At the DFT (LDA) level, a bilayer of GaSe-type GaInS2 (S-Ga-In-S from the bottom) on HfSe2 in AbC AbbA stacking (sites lettered from the bottom, anions in capitals, strained to a common lattice) (remark: not checked against measurements) shows a valence-band maximum (VBM) vs. vacuum above the slab of -5.926 eV and a CBM energy referenced to the top-surface vacuum level of -5.679 eV.
At the HISS level, Al on Si's site near the interface of nitrided SiO2 on the polar faces of 4H-SiC (5.8 Å into the 4H-SiC from interface 1, the Si face, (0001), of 4H-SiC against nitrided SiO2) (remark: one site in one model; the same calculation in HSE06 missed its lab check) shows a trap energy ET − EV for the 0/-1 transition, with EV of 4H-SiC of 0.84 eV.
According to HSE06 on r2SCAN geometries, a Zn atom (bonded to 4 O; 2.70 Å from the defect) at interstitial H (charge -1; as a hydroxyl; nearest metals Zn at 2.7 Å, In at 2.7 Å, In at 3.1 Å, Zn at 3.2 Å and Ga at 3.3 Å) in non-crystalline In–Ga–Zn oxide with [In]:[Ga]:[Zn] = 1:4:1 (remark: such values missed their lab check; a learned potential made the glass; metals trap two of the electrons, and in HSE06 such forms are almost never as stable as charge +1) has a QCC C_Q for Zn-67 of -22.4 MHz.
According to transition-state theory on r2SCAN+rVV10 with PBEsol's prefactor, an individual Mo adatom on Ti(0001) at +3% (tensile) in-plane biaxial strain (remark: not checked against measurements; the search for paths was incomplete; functionals disagree on its spin; the prefactor is assumed, and may be tenfold off) has a site-exchange rate per path with a top-layer atom, 25 °C of 17000 s⁻¹, a site-exchange rate per path with a top-layer atom, 100 °C of 680000 s⁻¹, a site-exchange rate per path with a top-layer atom, 250 °C of 4.7e+07 s⁻¹ and a site-exchange rate per path with a top-layer atom, 400 °C of 4.9e+08 s⁻¹.
According to DFT (r2SCAN), Ta migration by the vacancy mechanism in MoP (P-6m2) (on Mo's site, paired with a vacancy of Mo) (remark: a structure wasn't relaxed in its final electronic state) has a tantalum Bader net charge in the minimum-energy state of 1.42 e, a Ta magnetic moment in the lowest-energy configuration of 0 μ_B, a ground-state relaxation volume of 0.1 Å³ and a shortest Ta-P distance in the lowest-energy state of 2.43 Å.
At the r2SCAN+rVV10 level, S site substituted by CO in free-standing 2D 1T-HfS2 (remark: one charge is never the lowest in HSE06 (negative U); such values missed their lab check) shows a double donor level (+2/+1) above Ev of 0.85 eV, a double donor level (+2/+1) below Ec of 0.77 eV and a vacuum-aligned ε(+2/+1) of -5.86 eV.
At the DFT (r2SCAN) level, interstitial H in amorphous In-Ga-Zn oxide (In:Ga:Zn = 5:1:6) (remark: a learned potential made the glass; the activation energy is too high, to judge by measurements) shows a standard deviation among samples of the long-range migration barrier measured from the deepest site, charge +1 of 0.13 eV.
At the LAK on r2SCAN geometries level, an In atom (bonded to 6 O at 2.13 to 2.37 Å) in amorphous In-Zn oxide (In:Zn = 2:1) (defect-free, quenched sample 8) (remark: such values missed their lab check, which had only other elements; a learned potential made the glass) shows a ¹¹⁵In NMR quadrupolar coupling parameter C_Q of 154 MHz.